Computed values

Formula; Symmetry; System; Method; Remark; Solute–vacancy binding energy (positive = attractive) [eV]
Pd2Si; #189; K diffusion via vacancies, substituting for Pd, as a complex with a vacant Pd site; PBEsol on r2SCAN geometries; "not checked against measurements; the host rearranges differently round the pair and the lone vacancy"; 0.58
Ru2Al3; #139; Cu diffusion via vacancies, substituting for Ru, as a complex with a vacant Ru site; PBEsol on r2SCAN geometries; not checked against measurements; 0.33
W2C; #162; Sn diffusion via vacancies, substituting for W, as a complex with a vacant W site; RPBE on r2SCAN geometries; "not checked against measurements; the host rearranges differently round the pair and the lone vacancy"; 1.38
Ta2AlC; #194; Hf diffusion via vacancies, initial configuration Hf on Al site plus V(Al), ground-state pair has Hf shifted to the Ta site; RPBE on r2SCAN geometries; "not checked against measurements; the host rearranges differently round the pair and the lone vacancy"; 0.16
Ni2Al3; #164; Ir diffusion via vacancies, substituting for Ni, as a complex with a vacant Ni site; r2SCAN; not checked against measurements; 0.11
NbSi2; #180; Mn diffusion via vacancies, substituting for Nb, as a complex with a vacant Nb site; PBEsol on r2SCAN geometries; not checked against measurements; 0.35
Ni3Si; Pm-3m; Y migration by the vacancy mechanism, on Ni's site, paired with a vacancy of Ni; PBEsol on r2SCAN geometries; not checked against measurements; 1.44
Ti2AlC; #194; Ir diffusion via vacancies, substituting for Al, as a complex with a vacant Al site; PBEsol on r2SCAN geometries; not checked against measurements; 0.36
NbC; #225; Zr diffusion via vacancies, substituting for Nb, as a complex with a vacant Nb site; RPBE on r2SCAN geometries; "not checked against measurements; the ideal crystal is unstable in this method"; -0.04
ZrN; #225; Sb diffusion via vacancies, substituting for Zr, as a complex with a vacant Zr site; optB86b-vdW on r2SCAN geometries; not checked against measurements; 0.28
TiSi2; #63; Cr diffusion via vacancies, on the Ti site, paired with a V_Ti, axes a < c < b; RPBE on r2SCAN geometries; not checked against measurements; 0.09
ZrSi2; #63; Ca diffusion via vacancies, on Si's site, paired with a Si vacancy, axes c < a < b; PBEsol on r2SCAN geometries; not checked against measurements; 1.03
Mo2C; #60; Cd diffusion via vacancies, on the Mo site, paired with a V_Mo, axes a < c < b; optB86b-vdW on r2SCAN geometries; not checked against measurements; 0.65
RuSi; Pm-3m; In migration by the vacancy mechanism, on Ru's site, paired with a vacancy of Ru; PBEsol on r2SCAN geometries; "not checked against measurements; may not be converged with the cell's size"; 0.41
RuAl; Pm-3m; V migration by the vacancy mechanism, on Al's site, paired with a vacancy of Al; RPBE on r2SCAN geometries; "not checked against measurements; a lower, disordered structure isn't counted; the vacancy wasn't relaxed in its final electronic state; in the lowest pair an atom of Ru has filled the Al vacancy and left its own site empty"; -0.04
MoP; #187; Ni diffusion via vacancies, substituting for Mo, as a complex with a vacant Mo site; r2SCAN; not checked against measurements; 0.13